Calculated properties

Within WC, Hf2Zr2CN3 in Cmmm (remark: doubtful: it includes the strain energy of another functional's geometry) is found to have an alloy formation enthalpy from the Cmmm parent compounds Hf4CN3 and Zr4CN3 of -5.589 meV per atom.